Simulation summary

Q: What does r2SCAN give for an O atom (bonded to 1 Ga and 3 Zn; 2.68 Å from the defect) at an O vacancy holding one H (charge +1; as H on metal; the missing O was bonded to 4 Zn; nearest metals Zn at 1.7 Å, Zn at 2.0 Å, Zn at 2.2 Å, Zn at 2.7 Å and Zn at 3.2 Å) in a-Ga-Zn-O (cation ratio Ga:Zn = 1:2) (remark: such values missed their lab check; a learned potential made the glass)?
A: The quadrupole coupling C_Q of ¹⁷O is 2.08 MHz and the field-gradient asymmetry η is 0.86.

Task: estimate the harmonic transition-state theory on rev-vdW-DF2 result for CHCCHCHC(a) → CHCHC(a) + CHC(a) on the iridium (100) surface (remark: this method missed its lab check on barriers).
Answer: log10 of the forward rate constant in s⁻¹ (200 °C) -3.9, log10 of the forward rate constant in s⁻¹ (300 °C) -0.8, log10 of the forward rate constant in s⁻¹ (400 °C) 1.4 and log10 of the backward rate constant in s⁻¹ (300 °C, per site at unit coverages) 1.3

Task: estimate the harmonic transition-state theory on rev-vdW-DF2 result for the reaction SiHOCH(CH3)2* → SiOCH(CH3)2* + H* on Si/Ti-terminated Ti5Si3(0001) (remark: this method missed its lab check on barriers; the program warned about an electronic state; the barrier may be too low, as DFT didn't follow the whole path).
Answer: log10 of the forward rate constant in s⁻¹ (200 °C) 6.2, log10 of the forward rate constant in s⁻¹ (300 °C) 7.4, log10 of the forward rate constant in s⁻¹ (400 °C) 8.3 and log10 of the backward rate constant in s⁻¹ (300 °C, per site at unit coverages) 1.9

Task: estimate the r2SCAN on HSE06 geometries result for a complex of Te on a lattice site and Au on a lattice site (Te_Si–Au_Si) in Si-I (charge +1, spin 1, about C3v symmetry, nucleus: Te with 3 Si at 2.57 Å and 1 Au at 2.74 Å, part of the defect, 2.74 Å from the atom with the most spin) (remark: the ground state is unsure; the isotropic part lacks core polarization; in a test radical the isotropic part was over 25% off the all-electron value).
Answer: isotropic ¹²⁵Te hyperfine coupling a 38.7 MHz and axial ¹²⁵Te hyperfine coupling b (A∥ = a + 2b) 4.08 MHz

Task: estimate the PBE0-D3(BJ)//ωB97X-D3(BJ) result for the gas-phase dissociative ionization e⁻ + LaCp2(SiH3) → LaCp(SiH3) + Cp⁺ + 2 e⁻ (remark: not checked against measurements).
Answer: thermochemical threshold energy at 0 K 12.56 eV

Q: What does rev-vdW-DF2 give for H abstraction from HCOOH* forming COOH* and H* on Mo(321) functionalized with 1.8 acac per nm² (1.67 nm² cell, acac: acetylacetonate) (remark: the layer has a lower arrangement that the search missed)?
A: The C-H distance in the transition state (breaking bond) is 1.41 Å, the magnitude of the transition state's imaginary frequency (rigid slab) is 486 cm-1, the net Bader charge on the adsorbate in the transition state is -0.96 e and the zero-point correction to the forward barrier is -0.13 eV.

Q: What does r2SCAN give for In substituting for Zr (In_Zr) in cubic ZrC in Fm-3m, cubic (remark: not checked against measurements)?
A: The solution energy (against bulk In and bulk Zr) is 5.97 eV.

Q: What does HSE06 on r2SCAN geometries give for an O atom (bonded to 2 In and 1 Ga; 2.69 Å from the defect) at an O vacancy holding one H (charge +1; as H on metal; the missing O was bonded to 2 In and 2 Ga; nearest metals Ga at 1.9 Å, Ga at 2.4 Å, In at 2.4 Å, In at 2.8 Å and In at 3.4 Å) in amorphous indium gallium zinc oxide with an atomic ratio of In:Ga:Zn = 2:3:1 (remark: such values missed their lab check; a learned potential made the glass)?
A: The quadrupole coupling C_Q of ¹⁷O is 5.94 MHz.

Task: estimate the r2SCAN+rVV10 result for cation-codoped polar orthorhombic HfO2 containing Al (3.12% of cation sites) and P (3.12% of cation sites) (fully relaxed, single Hf30AlPO64 SQS) (remark: a more distorted form of the stress-free polar phase is lower).
Answer: effective coordination number of Al 5.0, mean bond length of Al 1.937 Å, effective coordination number of Hf 6.5, mean bond length of Hf 2.121 Å, effective coordination number of P 4.0 and mean bond length of P 1.570 Å

Task: estimate the r2SCAN result for Br bound to the Ni vacancy in orthorhombic Ni2Si in Pnma, orthorhombic (lowest-energy of the inequivalent Ni sites, Br coordinated by 9 Ni and 1 Si, one Si shifted from its own site onto a site of Ni, vacancy formation included, Br from HBr releasing H2, removed Ni referenced to the pure element) (remark: not checked against measurements).
Answer: solution energy (without zero-point energy) 6.31 eV and solution energy (with zero-point energy) 6.31 eV

Task: estimate the transition-state theory on rev-vdW-DF2//r2SCAN+rVV10 result for the etch step (*N)2(*NH)SiCl + HF(g) + H2O(g) → (*N)2(*NH)SiF + HCl(g) + H2O(g) (HF replacing Cl, with H2O as the proton's relay) on β-Si3N4(0001) with NH2 and NH coverages of 6.0 and 6.0 nm⁻² (cell area 1.50 nm²) (remark: r2SCAN+rVV10 missed its lab check on barriers; a higher saddle may lie on the way).
Answer: log10 of the rate constant of crossing the barrier in s⁻¹ (from the adsorbed state, 25 °C) -15.9, log10 of the rate constant of crossing the barrier in s⁻¹ (from the adsorbed state, 250 °C) -3.1 and log10 of the rate constant of crossing the barrier in s⁻¹ (from the adsorbed state, 600 °C) 3.7

Task: estimate the r2SCAN result for W substituting for Si (W_Si) in 3C-SiC in F-43m, cubic (M_tot = 1 μ_B at q = +1, M_tot = 2 μ_B at q = 0).
Answer: mass-weighted displacement ΔQ between the charge states (+1/0) 0.55 amu^½ Å and largest displacement of an atom between the charge states (+1/0) 0.05 Å

Q: What does ωB97M-V/SMD//B3LYP-D4 give for the second transition state in the aqueous cleavage of the Si-N bond of Si(OPO(OH)2)(OH)2-NHSiH3 (a cluster model of nitride in phosphoric acid) by HO2⁻ (keeping its O-O bond) (3 further explicit waters, etchant at 1 mol/L, associative path; at this point: Si-N breaks)?
A: The Si-N Wiberg bond order (bond to the leaving group) is 0.15, the intrinsic atomic orbital charge on the central Si is 1.90 e and the intrinsic atomic orbital charge on the leaving N is -0.99 e.

Task: estimate the r2SCAN result for a complex of Si substituting for Ga and Al substituting for Ga (Si_Ga–Al_Ga) in wurtzite GaN in P63mc, hexagonal (q = +1) (remark: such values missed their lab check).
Answer: initial-state N 1s binding-energy shift from the perfect crystal (one atom 1.0 Å from the defect's centre) 0.62 eV, initial-state N 1s binding-energy shift from the perfect crystal (one atom 2.0 Å from the defect's centre) 0.75 eV, initial-state N 1s binding-energy shift from the perfect crystal (mean over 2 atoms 2.5 Å from the defect's centre) 0.15 eV, initial-state N 1s binding-energy shift from the perfect crystal (mean over 2 atoms 2.9 Å from the defect's centre) 0.78 eV and initial-state N 1s binding-energy shift from the perfect crystal (one atom 3.3 Å from the defect's centre) 0.17 eV

Task: estimate the ωB97M-V/SMD//B3LYP-D4 result for the fourth intermediate in the aqueous cleavage of the Si-N bond of Si(NH2)3-NH2 (a cluster model of silicon nitride) by water (helped by H3PO4) (3 further explicit waters, etchant at 1 mol/L, associative path; at this point: adduct).
Answer: Si-N Wiberg bond order (bond to the leaving group) 0.44, intrinsic atomic orbital charge on the central Si 1.76 e, intrinsic atomic orbital charge on the leaving N -0.76 e and Si-O Wiberg bond order (new bond) 0.77

Q: What does PBEsol on HSE06 geometries give for In on P's site in zinc-blende InP in F-43m (charge +2, spin 1, about C3v symmetry, nucleus: In with 4 P at 2.55 to 2.59 Å, 6.3 Å from the atom with the most spin, mean of 3 alike) (remark: the ground state is unsure; the isotropic part lacks core polarization)?
A: The isotropic ¹¹⁵In hyperfine coupling a is 26.5 MHz and the axial ¹¹⁵In hyperfine coupling b (A∥ = a + 2b) is 3.03 MHz.

Q: What does ωB97M-V/C-PCM//B3LYP-D4 give for Ge–Ge bond rupture on H₂O attack in aqueous medium (germanium represented by the cluster GeH2(GeH3)–GeH3) (1 further explicit water, in pure water, direct path with no adduct) (remark: this method missed its lab check)?
A: The Gibbs energy of the reactant complex relative to the separated reactants (25 °C) is 32.5 kJ/mol, the Gibbs energy of the transition state relative to the separated reactants (Ge-O forms, Ge-Ge breaks and H transfer, 25 °C) is 192.0 kJ/mol and the Gibbs energy of the product complex relative to the separated reactants (25 °C) is 48.4 kJ/mol.

Task: estimate the r2SCAN+rVV10 result for interstitial F (F_i) in tetragonal Al2SbAs in P-4m2, tetragonal (alloy with ordered site occupancies) (remark: the spin is unsure; a lower state may be missing).
Answer: unpaired electrons (charge +1) 0.0, unpaired electrons (charge 0) 1, unpaired electrons (charge -1) 0.0 and local moment on the F atom (charge 0, in its PAW sphere) 0.00 μB

Q: What does harmonic transition-state theory on rev-vdW-DF2 give for the reaction Ni(CH2CHCH2)(Cp)* → Ni(CH2CHCH)(Cp)* + H* on Al/Ni-terminated NiAl(110) precovered with 2.1 CH3CH(CH2)CH3 per nm² (supercell area of 0.94 nm²) (remark: this method missed its lab check on clean surfaces' barriers; may be too fast, as any rise to the separated fragments isn't counted)?
A: The log10 of the forward rate constant in s⁻¹ (200 °C) is 3.2, the log10 of the forward rate constant in s⁻¹ (300 °C) is 4.8, the log10 of the forward rate constant in s⁻¹ (400 °C) is 5.9 and the log10 of the reaction probability per collision from the gas (300 °C, if the layer doesn't block it) is -6.4.

Task: estimate the RPBE on r2SCAN geometries result for a lattice Mo atom given an initial recoil energy in MoS2 (2H stacking, CN = 6 (S), N = 150 atoms, T = 0 K, lattice from r2SCAN+rVV10, recoil tilted ~3° from [0001], 48° from the vector to a bonded atom, impact parameter b = 0.2 Å for the S 4.7 Å downrange, E_PKA = 15.7 eV, single run) (remark: not checked against measurements; run without spin, though a magnetic state lies lower).
Answer: energy stored in the relaxed damage 7.22 eV

Task: estimate the r2SCAN+rVV10 result for the reaction Si-H + HCl → Si-Cl + H2 of one molecule with one Si-H bond in amorphous H12Si108 (a-Si:H, 10 at.% H) (d(Si–H) = 1.49 Å for a single typical bond, attacked Si: 2 H, 2 Si, leaving H: 1 Si) (remark: this method missed its lab check on reaction energies; a learned potential made the glass; some cells of the glass have a lower form).
Answer: free energy of reaction (each gas at 1 bar, with the by-product removed to the gas, 25 °C) -0.14 eV, free energy of reaction (each gas at 1 bar, with the by-product removed to the gas, 400 °C) -0.03 eV and free energy of reaction (each gas at 1 bar, with the by-product removed to the gas, 900 °C) 0.09 eV

Q: What does RPBE//r2SCAN+rVV10 give for the reaction H2 → H* + H* (dissociative adsorption) on clean niobium (110) surface (1.23 nm² supercell) (remark: not checked against measurements)?
A: The reaction energy (from the separated reactants to the product) is -1.44 eV and the reaction energy (from the separated reactants to the product, at the best site found) is -1.56 eV.

Q: What does ωB97M-V/SMD//B3LYP-D4 with no outer waters and a literature proton hydration energy give for the loss of one H⁺ and 2 H2O from [Sc(C4H5O6)(H2O)6]²⁺ to give [Sc(C4H4O6)(H2O)4]⁺ in aqueous solution (ligand, in any protonation state: L-tartrate) (remark: this method missed its lab check; the method's mean absolute error on like measurements is 4.1 log units)?
A: The pKa at 25 °C is -6.9 and the standard Gibbs energy of reaction at 25 °C is -39.6 kJ/mol.

Q: What does ωB97M-V/SMD//B3LYP-D4 give for hydrolytic cleavage of the tantalum–oxygen bond of the Ta2O5 model compound TaO(OH)2-OTaO(OH)2 by H3O⁺ in aqueous acid (explicit solvation by 2 extra waters, 1 molar etchant, hydrolytic mechanism) (remark: this method missed its lab check; rough, as its top isn't a saddle; the metal has fewer neighbors than in many solids, so may react far more easily than its film; the metal may hold too few waters; ωB97M-V's barriers on metals are below measured ones; forms with a further bridge, which can be much lower, were left out)?
A: The gas-phase electronic part of the Gibbs energy barrier at 25 °C is 127.4 kJ/mol, the continuum solvation part of the Gibbs energy barrier at 25 °C is -69.6 kJ/mol, the zero-point part of the Gibbs energy barrier at 25 °C is -1.3 kJ/mol, the thermal enthalpy part of the Gibbs energy barrier at 25 °C is -1.0 kJ/mol and the entropic (-TΔS) part of the Gibbs energy barrier at 25 °C is 0.2 kJ/mol.